compound	symmetry	method	result
BRu2Zn	Cmcm	r²SCAN	reflectance trough wavelength 720 nm; reflectance at the dip 48 %
Pd$_{2}$CuGa	Fm$\bar{3}$m	r²SCAN	average volume per atom 13.7 Å^3/atom
BiMnIn2S6	P21/m	r2SCAN+rVV10	44 component of the elastic stiffness tensor in Voigt notation 24.7 GPa; 55 component of the elastic stiffness tensor in Voigt notation 13.3 GPa; 66 component of the elastic stiffness tensor in Voigt notation 12.4 GPa; 15 component of the elastic stiffness tensor in Voigt notation 6.0 GPa; 25 component of the elastic stiffness tensor in Voigt notation -2.4 GPa; 35 component of the elastic stiffness tensor in Voigt notation -5.2 GPa
Mg$_{2}$MnBr$_{6}$	P$\bar{3}$1m	r2SCAN+U+rVV10 shifted to the HSE06 gap	photon energy at which the direct absorption coefficient reaches 1 μm⁻¹ 5.22 eV; calculated onset energy in excess of the band gap E$_{g}$ 0.21 eV; photon energy at which the direct absorption coefficient reaches 10 μm⁻¹ 5.75 eV; absorption coefficient at 589 nm from direct transitions 0.00 per μm; maximum theoretical PV efficiency for a 0.5-micrometer-thick absorber (direct absorption only) 0.0 %
K$_{8}$Au$_{2}$O$_{3}$	C2/m	r2SCAN+rVV10	mean K Bader volume 23.7 Å3; mean Au Bader volume 56.6 Å3; mean O Bader volume 23.6 Å3
LaBiO3	Pnma	r²SCAN	11 component of the elastic stiffness tensor in Voigt notation 154 GPa; 12 component of the elastic stiffness tensor in Voigt notation 52.0 GPa; 13 component of the elastic stiffness tensor in Voigt notation 68.0 GPa; 22 component of the elastic stiffness tensor in Voigt notation 123 GPa; 23 component of the elastic stiffness tensor in Voigt notation 86.1 GPa; 33 component of the elastic stiffness tensor in Voigt notation 163 GPa
Y$_{6}$In$_{2}$Ga	P$\bar{6}$2m	r²SCAN	electric field gradient V$_{zz}$ at In 15.9 ×10²¹ V/m²; In quadrupolar asymmetry parameter η$_{Q}$ 0.00; magnitude of the In quadrupole coupling constant 297 MHz; highest nuclear quadrupole resonance frequency of indium 49.5 MHz; electric field gradient V$_{zz}$ at Ga -5.63 ×10²¹ V/m²; Ga quadrupolar asymmetry parameter η$_{Q}$ 0.00
Ca$_{2}$RuP$_{4}$	Pbca	r²SCAN	calculated minimum vertical gap between the valence and conduction bands 0.50 eV